First-principles data

Calculations on ordered K3Zn0.5Cd0.5H5 (#121) with PBEsol yield a harmonic average of the effective mass of holes over crystal directions of 1.821 m_e.
With r2SCAN+SOC, we obtain for La2Zr2O7 (lanthanum zirconium oxide) (#227) (remark: doubtful) a harmonic average of the effective mass of holes over crystal directions of 0.842 m_e.
With rVV10, we obtain for C14H24Pb2 (#12) (remark: doubtful) a harmonic average of the effective mass of holes over crystal directions of 3.314 m_e.
With HLE17, we obtain for PbZn3S2Se2 (#25) (remark: doubtful) a harmonic average of the effective mass of holes over crystal directions of 1.193 m_e.
Calculations on Cs3TlF4 (#160) with PBEsol yield a harmonic average of the effective mass of holes over crystal directions of 1.225 m_e.
With r²SCAN, we obtain for alpha-strontium monoaluminate (-1.5% biaxial strain in the (100) plane, other dimensions held) (remark: doubtful) a harmonic average of the effective mass of holes over crystal directions of 6.554 m_e.
With r²SCAN, we obtain for HgPb4SSe4 (I4/m) (remark: doubtful: the gap is so narrow that the bands may be inverted) a harmonic average of the effective mass of holes over crystal directions of 0.238 m_e.
Calculations on GaAl4N5 (Imm2) with PBEsol (remark: doubtful) yield a harmonic average of the effective mass of holes over crystal directions of 0.895 m_e.
With SCAN, we obtain for Mg4Ge3Se5Te2 (R3m) a harmonic average of the effective mass of holes over crystal directions of 0.608 m_e.
With HSE06+D3, we obtain for SOCl2 (sulfurous oxychloride) (#14) (at 2 GPa) (remark: doubtful) a harmonic average of the effective mass of holes over crystal directions of 4.164 m_e.
Calculations on AsFCl2 (#8) (at 2 GPa) with rev-vdW-DF2 yield a harmonic average of the effective mass of holes over crystal directions of 1.383 m_e.
With HSE06, we obtain for Mg2YBiO6 (#146) (remark: doubtful) a harmonic average of the effective mass of holes over crystal directions of 4.066 m_e.